DFT results

Compound; Space group; System; Functional; Result
yttrium carbide Y3C; C2/m, No. 12; wavelength: 633, thickness: 10; r2SCAN+rVV10; "volume-normalized absorption cross-section of a small spherical particle in water, averaged over λ = 700–1350 nm 9.5 μm² per μm³; ⟨ε_2^inter⟩ (λ = 800–2500 nm) 20.7"
Nb3V4Pd; Im-3m; -; r2SCAN+rVV10; "volume-normalized absorption cross-section of a small spherical particle in water, averaged over λ = 700–1350 nm 3.0 μm² per μm³; volume-normalized absorption cross-section of a small spherical particle in water, averaged over λ = 400–700 nm 11.4 μm² per μm³"
Sn2SbTe2; I4/mmm, No. 139; -; DFT (r2SCAN); "volume-normalized absorption cross-section of a small spherical particle in water, averaged over λ = 700–1350 nm 2.4 μm² per μm³; volume-normalized absorption cross-section of a small spherical particle in water, averaged over λ = 400–700 nm 8.5 μm² per μm³"
Pd2Te4Se3; R3; -; r2SCAN+rVV10; "volume-normalized absorption cross-section of a small spherical particle in water, averaged over λ = 700–1350 nm 2.2 μm² per μm³; volume-normalized absorption cross-section of a small spherical particle in water, averaged over λ = 400–700 nm 11.8 μm² per μm³"
AuGa9; R32; -; DFT (r2SCAN); "volume-normalized absorption cross-section of a small spherical particle in water, averaged over λ = 700–1350 nm 1.6 μm² per μm³; volume-normalized absorption cross-section of a small spherical particle in water, averaged over λ = 400–700 nm 6.6 μm² per μm³"
pyrite-type palladium diantimonide; -; -; DFT (r2SCAN); "volume-normalized absorption cross-section of a small spherical particle in water, averaged over λ = 700–1350 nm 2.7 μm² per μm³; volume-normalized absorption cross-section of a small spherical particle in water, averaged over λ = 400–700 nm 9.4 μm² per μm³"
Sn4Sb5Te3; P-3m1, No. 164; -; r2SCAN+rVV10; "volume-normalized absorption cross-section of a small spherical particle in water, averaged over λ = 700–1350 nm 1.4 μm² per μm³; volume-normalized absorption cross-section of a small spherical particle in water, averaged over λ = 400–700 nm 7.7 μm² per μm³"
CsCl-type ZrRu; -; -; DFT (r2SCAN); "volume-normalized absorption cross-section of a small spherical particle in water, averaged over λ = 700–1350 nm 4.6 μm² per μm³; volume-normalized absorption cross-section of a small spherical particle in water, averaged over λ = 400–700 nm 10.2 μm² per μm³"
Zr4PdZn intermetallic; Cmmm, No. 65; -; DFT (r2SCAN); "volume-normalized absorption cross-section of a small spherical particle in water, averaged over λ = 700–1350 nm 4.3 μm² per μm³; volume-normalized absorption cross-section of a small spherical particle in water, averaged over λ = 400–700 nm 14.1 μm² per μm³"
hexagonal zirconium monophosphide; -; -; DFT (r2SCAN); "volume-normalized absorption cross-section of a small spherical particle in water, averaged over λ = 700–1350 nm 5.5 μm² per μm³; volume-normalized absorption cross-section of a small spherical particle in water, averaged over λ = 400–700 nm 17.4 μm² per μm³"
A15 Ti3Hg; Pm-3n; -; DFT (r2SCAN); "volume-normalized absorption cross-section of a small spherical particle in water, averaged over λ = 700–1350 nm 3.5 μm² per μm³; volume-normalized absorption cross-section of a small spherical particle in water, averaged over λ = 400–700 nm 18.9 μm² per μm³"
TiRhGa intermetallic; F-43m, No. 216; -; DFT (r2SCAN); "volume-normalized absorption cross-section of a small spherical particle in water, averaged over λ = 700–1350 nm 5.1 μm² per μm³; volume-normalized absorption cross-section of a small spherical particle in water, averaged over λ = 400–700 nm 13.4 μm² per μm³"
V2Pd intermetallic; P4/nmm, No. 129; wavelength: 633, thickness: 10; DFT (PBEsol); "volume-normalized absorption cross-section of a small spherical particle in water, averaged over λ = 700–1350 nm 3.1 μm² per μm³; ⟨ε_2^inter⟩ (λ = 800–2500 nm) 55.8"
Ir3Si; I4/mcm; -; DFT (r2SCAN); "volume-normalized absorption cross-section of a small spherical particle in water, averaged over λ = 700–1350 nm 3.2 μm² per μm³; volume-normalized absorption cross-section of a small spherical particle in water, averaged over λ = 400–700 nm 7.4 μm² per μm³"
Lu2Rh3Pt intermetallic; R-3m, No. 166; wavelength: 633, thickness: 10; DFT (PBEsol); "volume-normalized absorption cross-section of a small spherical particle in water, averaged over λ = 700–1350 nm 3.6 μm² per μm³; ⟨ε_2^inter⟩ (λ = 800–2500 nm) 53.5"
ScIrSn4 intermetallic; I4/mcm, No. 140; -; DFT (r2SCAN); "volume-normalized absorption cross-section of a small spherical particle in water, averaged over λ = 700–1350 nm 4.7 μm² per μm³; volume-normalized absorption cross-section of a small spherical particle in water, averaged over λ = 400–700 nm 12.2 μm² per μm³"